First-principles data

Compound  Case  Method  Remark  Result
bond scission of adsorbed C$_2$H$_5$ that gives C$_2$H$_4$* and H* on iridium (211)  -  r2SCAN+rVV10//rev-vdW-DF2  not checked against measurements  reaction energy E$_{rxn}$, non-interacting separate adsorbates -0.77 eV
decomposition of surface-bound Ru(cyclo-CCHCHCHCHCH) to adsorbed Ru and adsorbed cyclo-CCHCHCHCHCH on ruthenium (10$\bar{1}$5)  -  optB88-vdW//rev-vdW-DF2  this method puts whole depositions too far uphill  reaction energy E$_{rxn}$, non-interacting separate adsorbates -0.04 eV
the reaction CHCHCHCHCH* → CHCHCCHCH* + H* on Si-terminated C49-TiSi2(021) (axes a < c < b)  -  optB88-vdW//rev-vdW-DF2  not checked against measurements  reaction energy E$_{rxn}$, non-interacting separate adsorbates -0.90 eV
OH-terminated a-MoO$_3$ (4.1 OH/nm²) as a model for molybdenum native oxide  reaction [C6H6N]* + Hf(NMe2)4 → NMe2* + [C6H6N]Hf(NMe2)3 (Hf(NMe2)4 = tetrakis(dimethylamido)hafnium) at a full inhibitor layer of aniline (bound by aniline + OH* → C6H6N* + H2O; 2.7 per nm²), 1.46 nm² cell  r2SCAN+rVV10  not checked against measurements; a structure isn't fully relaxed; one patch of a glass that a learned potential made  reaction energy with the products still adsorbed, referenced to the separated reactants -1.16 eV
AlN(0001) with 75% of the surface Al atoms bearing NH$_2$ and 25% bearing NH$_3$  reaction N-H* + Mo(NMe2)4 → N-Mo(NMe2)3* + HNMe2 (Mo(NMe2)4 = tetrakis(dimethylamido)molybdenum), 1.00 nm² cell  HSE06-D3(BJ)//r2SCAN+rVV10  not checked against measurements; the polar slab has an unscreened field  reaction energy from the separated reactants to the separated products, with the surface annealed -0.38 eV
NbF$_3$* → NbF$_2$* + F* on the Si-terminated NbSi$_2$(10$\bar{1}$2) surface  -  rev-vdW-DF2  this method puts whole depositions too far uphill; the surface itself rearranges  reaction energy E$_{rxn}$, non-interacting separate adsorbates -0.15 eV
splitting of surface-bound C$_6$H$_6$ into surface-bound cyclo[CCHCHCHCHCH] and one H adatom on the (110) face of tungsten  -  r2SCAN+rVV10//rev-vdW-DF2  not checked against measurements  reaction energy E$_{rxn}$, non-interacting separate adsorbates -0.09 eV
dissociation of adsorbed SiBr$_3$CH$_3$ into adsorbed SiBr$_3$ and CH$_3$ on the Si-terminated (112) surface of tetragonal WSi$_2$  -  optB88-vdW//rev-vdW-DF2  not checked against measurements  reaction energy E$_{rxn}$, non-interacting separate adsorbates -1.27 eV